Simulation summary

ThTeS (space group R3m, no. 160) was studied in HSE06+D3, where its magnetization M equals 0.00 μB/atom. Sn2TeS3Cl2 (space group P1) was studied in r2SCAN+rVV10, where its modulus of rigidity equals 10 GPa and its elastic modulus (E) equals 27 GPa.